transition-state theory on RPBE//r²SCAN+rVV10 predicts that the reaction SiCl2(g) + Cl* → SiCl3* (insertion in a surface bond) at a surface Ge atom on Ge(110) surface covered with adsorbed chlorine (cell cross-section 1.36 nm² parallel to the surface) (remark: not checked against measurements; includes the strain of a crowded layer) has a log10 r (r in s⁻¹ per free site), from the gas phase at 1 Torr and 300 °C of -8.5, a log10 r (r in s⁻¹ per free site), from the gas phase at 1 Torr and 400 °C of -7.1 and a log10 r (r in s⁻¹ per free site), from the gas phase at 1 Torr and 500 °C of -5.9.
transition-state theory on ωB97M-V//r²SCAN+rVV10 with a CCSD(T) cluster correction gives the reaction H2(g) + Cl* → H* + HCl(g) (exchange with a surface group; the two bonds swap partners) at a surface Si atom on Si(110) surface covered with adsorbed chlorine (cell cross-section 1.25 nm² parallel to the surface) (remark: not checked against measurements; a higher saddle may lie on the way; includes the strain of a crowded layer) a log10 r (r in s⁻¹ per free site), from the gas phase at 1 Torr and 400 °C of -12.0, a log10 r (r in s⁻¹ per free site), from the gas phase at 1 Torr and 600 °C of -8.3, a log10 r (r in s⁻¹ per free site), from the gas phase at 1 Torr and 800 °C of -6.0 and a log10 r (r in s⁻¹ per free site), from the gas phase at 1 Torr and 1000 °C of -4.4.
transition-state theory on rev-vdW-DF2//r²SCAN+rVV10 gives the etch step (*GeF)(*Si)2SiF + HF(g) → (*Si)2SiF2 + *GeHF (HF breaking the Si-Ge dimer bond) on fluorine-passivated Si0.5Ge0.5(100)-2×1 surface with a single F bonded to every dimer atom (scission of the 2.47 Å bond at the Si center initially coordinated by one F (1.60 Å), two Si (2.35, 2.36 Å) and one Ge (2.47 Å), 1.22 nm² cell) (remark: r2SCAN+rVV10 missed its lab check on barriers; one random arrangement of the alloy) a log₁₀ of the barrier-crossing rate (s⁻¹ per free site) from the gas phase at 25 °C and 1 Torr of -10.1, a log₁₀ of the barrier-crossing rate (s⁻¹ per free site) from the gas phase at 250 °C and 1 Torr of -4.5, a log₁₀ of the barrier-crossing rate (s⁻¹ per free site) from the gas phase at 600 °C and 1 Torr of -1.4, a log10(k/s⁻¹) for barrier crossing from the adsorbed state at 25 °C of -6.3, a log10(k/s⁻¹) for barrier crossing from the adsorbed state at 250 °C of 1.9 and a log10(k/s⁻¹) for barrier crossing from the adsorbed state at 600 °C of 6.3.
transition-state theory on rev-vdW-DF2//r²SCAN+rVV10 predicts that the reaction N-H* + SiMe3Cl → N-SiMe3* + HCl (first ligand exchange) on β-Si3N4(0001) substrate with reactive-site densities of 6.0 NH2/nm² and 6.0 NH/nm² (cell cross-section 1.50 nm² parallel to the surface) (remark: r2SCAN+rVV10 missed its lab check on barriers) has a log10 r (r in s⁻¹ per free site), from the gas phase at 1 Torr and 100 °C of -8.9, a log10 r (r in s⁻¹ per free site), from the gas phase at 1 Torr and 200 °C of -7.2, a log10 r (r in s⁻¹ per free site), from the gas phase at 1 Torr and 300 °C of -6.0, a log10 r (r in s⁻¹ per free site), from the gas phase at 1 Torr and 400 °C of -5.2, a log10(k/s⁻¹) from the adsorbed state at 100 °C of -1.9 and a log10(k/s⁻¹) from the adsorbed state at 200 °C of 0.8.
transition-state theory on HSE06-D3(BJ)//r²SCAN+rVV10 predicts that the reaction CBr4(g) → CBr3* + Br* (dissociative adsorption; CBr3 goes to the In atom and Br to the P atom) at the two atoms of one dimer (bare In and bare P) on bare InP (001) slab with a mixed-dimer 2×4 reconstruction (cell cross-section 2.77 nm² parallel to the surface) (remark: r2SCAN+rVV10 missed its lab check on barriers) has a log10 r (r in s⁻¹ per free site), from the gas phase at 1 Torr and 400 °C of 0.9, a log10 r (r in s⁻¹ per free site), from the gas phase at 1 Torr and 550 °C of 1.0, a log10 r (r in s⁻¹ per free site), from the gas phase at 1 Torr and 700 °C of 1.1, a log10(k/s⁻¹) from the adsorbed state at 400 °C of 6.5, a log10(k/s⁻¹) from the adsorbed state at 550 °C of 7.6 and a log10(k/s⁻¹) from the adsorbed state at 700 °C of 8.3.
transition-state theory on RPBE//r²SCAN+rVV10 predicts that the etch step O3(g) → O (on 2 C) + O2 (near the surface, with no covalent bond to it) (O3 breaking its O-O bond) on free sheet of graphene (simulation cell with a 1.30 nm² cross-section parallel to the surface) (remark: not checked against measurements; its electronic state is in doubt) has a log10 r (r in s⁻¹ per free site) from the gas phase at 1 Torr, 25 °C of -15.7, a log10 r (r in s⁻¹ per free site) from the gas phase at 1 Torr, 250 °C of -8.1 and a log10 r (r in s⁻¹ per free site) from the gas phase at 1 Torr, 600 °C of -3.9.
transition-state theory on RPBE//r²SCAN+rVV10 predicts that the ligand transfer F* + SiCl4 → Cl* + SiFCl3, which hands Cl to a top Sn atom (originally bonded to 5 O and 1 F) on fluorinated rutile SnO2(110) slab with 9.3 surface F per nm² (simulation cell with a 1.29 nm² cross-section parallel to the surface) (remark: r2SCAN+rVV10 missed its lab check on barriers; sensitive to the slab's thickness) has a log10 r (r in s⁻¹ per free site) from the gas phase at 1 Torr, 150 °C of -23.4, a log10 r (r in s⁻¹ per free site) from the gas phase at 1 Torr, 250 °C of -18.8 and a log10 r (r in s⁻¹ per free site) from the gas phase at 1 Torr, 350 °C of -15.6.
transition-state theory on ωB97M-V//r²SCAN+rVV10 predicts that the reaction S-H* + HfCl4 → S-HfCl3* + HCl (first ligand exchange) on zinc-blende ZnS(110), with one H2S for each top Zn, a third of them split into SH and H (cell cross-section 1.22 nm² parallel to the surface) (remark: r2SCAN+rVV10 missed its lab check on barriers; the products lie above the transition state) has a log10 r (r in s⁻¹ per free site), from the gas phase at 1 Torr and 400 °C of 4.0, a log10(k/s⁻¹) from the adsorbed state at 100 °C of 3.5, a log10(k/s⁻¹) from the adsorbed state at 200 °C of 5.5, a log10(k/s⁻¹) from the adsorbed state at 300 °C of 6.8 and a log10(k/s⁻¹) from the adsorbed state at 400 °C of 7.7.
transition-state theory on rev-vdW-DF2//r²SCAN+rVV10 predicts that the ligand transfer F* + SnCl4 → Cl* + SnFCl3, which hands Cl to a top Zn atom (originally bonded to 4 F and 1 O) on (10-10) surface of fluorinated wurtzite-type ZnO, 11.9 F atoms/nm² (simulation cell with a 1.34 nm² cross-section parallel to the surface) (remark: r2SCAN+rVV10 missed its lab check on barriers; a higher saddle may lie on the way; much of the barrier may be the way back from a partly reacted state; the products lie above the transition state; the surface is metastable, as it has a lower form) has a log10 r (r in s⁻¹ per free site) from the gas phase at 1 Torr, 150 °C of 0.2, a log10 r (r in s⁻¹ per free site) from the gas phase at 1 Torr, 250 °C of 0.3, a log10 r (r in s⁻¹ per free site) from the gas phase at 1 Torr, 350 °C of 0.3, a log10(k/s⁻¹) from the adsorbed state at 150 °C of 5.3, a log10(k/s⁻¹) from the adsorbed state at 250 °C of 6.6 and a log10(k/s⁻¹) from the adsorbed state at 350 °C of 7.6.
transition-state theory on rev-vdW-DF2//r²SCAN+rVV10 gives the etch step HCl(g) → Cl (on 1 Mo) + H (on 2 Mo) (HCl splitting its H-Cl bond, starting over Mo and S) on monolayer MoS2, with one top S in 16 missing (simulation cell with a 1.40 nm² cross-section parallel to the surface) (remark: not checked against measurements) a log10 r (r in s⁻¹ per free site) from the gas phase at 1 Torr, 25 °C of -3.0, a log10 r (r in s⁻¹ per free site) from the gas phase at 1 Torr, 250 °C of -0.4, a log10 r (r in s⁻¹ per free site) from the gas phase at 1 Torr, 600 °C of 1.1, a log10(k/s⁻¹) from the adsorbed state at 25 °C of 2.6 and a log10(k/s⁻¹) from the adsorbed state at 250 °C of 6.5.
transition-state theory on HSE06-D3(BJ)//r²SCAN+rVV10 gives the etch step (*O)3Si(NH2) + HCl(g) → (*O)2SiCl(NH2) + *OH (HCl breaking the Si-O back bond) on α-cristobalite SiO2(101) at a single-silanol coverage of 4.9 groups/nm² (computational cell spanning 1.63 nm² in the surface plane) (remark: r2SCAN+rVV10 missed its lab check on barriers) a log₁₀ of the barrier-crossing rate (s⁻¹ per free site) from the gas phase at 25 °C and 1 Torr of -18.5, a log₁₀ of the barrier-crossing rate (s⁻¹ per free site) from the gas phase at 250 °C and 1 Torr of -9.7, a log₁₀ of the barrier-crossing rate (s⁻¹ per free site) from the gas phase at 600 °C and 1 Torr of -5.0, a log10(k/s⁻¹) for barrier crossing from the adsorbed state at 25 °C of -15.3, a log10(k/s⁻¹) for barrier crossing from the adsorbed state at 250 °C of -3.9 and a log10(k/s⁻¹) for barrier crossing from the adsorbed state at 600 °C of 2.2.
transition-state theory on r²SCAN+rVV10 predicts that the etch step *Al + *OH + HCl(g) → *Al-Cl + H2O(g) (HCl turning OH into H2O) on AlN(10-10), with one OH on each top Al and one H on each top N (0.93 nm² cell) (remark: not checked against measurements; a higher saddle may lie on the way; the saddle covers only a later part of the step; the surface is metastable, as it has a lower form) has a log₁₀ of the barrier-crossing rate (s⁻¹ per free site) from the gas phase at 25 °C and 1 Torr of 1.9, a log₁₀ of the barrier-crossing rate (s⁻¹ per free site) from the gas phase at 250 °C and 1 Torr of 1.8, a log₁₀ of the barrier-crossing rate (s⁻¹ per free site) from the gas phase at 600 °C and 1 Torr of 1.9, a lg(k/s⁻¹) for surmounting the energy barrier from the path's initial geometry at 25 °C of 1.0, a lg(k/s⁻¹) for surmounting the energy barrier from the path's initial geometry at 250 °C of 6.1 and a lg(k/s⁻¹) for surmounting the energy barrier from the path's initial geometry at 600 °C of 8.8.